{"compound": "gaseous CrBr", "system": "name: chromium monobromide", "method": "binary-encounter-Bethe (BEB) theory on Hartree-Fock orbitals with an ωB97M-V threshold", "remark": "not checked against measurements; Hartree-Fock's electronic state may differ from DFT's", "total electron impact ionisation cross-section at 10 eV [Å²]": 0.248, "total electron impact ionisation cross-section at 12 eV [Å²]": 1.04, "total electron impact ionisation cross-section at 15 eV [Å²]": 2.59, "total electron impact ionisation cross-section at 20 eV [Å²]": 4.61, "total electron impact ionisation cross-section at 30 eV [Å²]": 6.77, "total electron impact ionisation cross-section at 50 eV [Å²]": 8.06}
{"compound": "gaseous SeHI", "system": "name: hydridoiodoselenium", "method": "binary-encounter-Bethe (BEB) theory on Hartree-Fock orbitals with an ωB97M-V threshold", "remark": "not checked against measurements", "total electron impact ionisation cross-section at 10 eV [Å²]": 0.263, "total electron impact ionisation cross-section at 12 eV [Å²]": 1.11, "total electron impact ionisation cross-section at 15 eV [Å²]": 2.95, "total electron impact ionisation cross-section at 20 eV [Å²]": 5.55, "total electron impact ionisation cross-section at 30 eV [Å²]": 8.34, "total electron impact ionisation cross-section at 50 eV [Å²]": 9.89}
{"compound": "gaseous AlMe3(PMe3)", "system": "name: trimethyl(trimethylphosphine)aluminium", "method": "binary-encounter-Bethe (BEB) theory on Hartree-Fock orbitals with an ωB97M-V threshold", "remark": "not checked against measurements", "total electron impact ionisation cross-section at 10 eV [Å²]": 0.492, "total electron impact ionisation cross-section at 12 eV [Å²]": 1.60, "total electron impact ionisation cross-section at 15 eV [Å²]": 3.92, "total electron impact ionisation cross-section at 20 eV [Å²]": 9.64, "total electron impact ionisation cross-section at 30 eV [Å²]": 17.7, "total electron impact ionisation cross-section at 50 eV [Å²]": 23.9}
{"compound": "gaseous GaClI2", "system": "name: chlorodiiodogallium", "method": "binary-encounter-Bethe (BEB) theory on Hartree-Fock orbitals with an ωB97M-V threshold", "remark": "not checked against measurements", "total electron impact ionisation cross-section at 10 eV [Å²]": 0.0206, "total electron impact ionisation cross-section at 12 eV [Å²]": 0.979, "total electron impact ionisation cross-section at 15 eV [Å²]": 3.65, "total electron impact ionisation cross-section at 20 eV [Å²]": 7.71, "total electron impact ionisation cross-section at 30 eV [Å²]": 12.3, "total electron impact ionisation cross-section at 50 eV [Å²]": 15.2}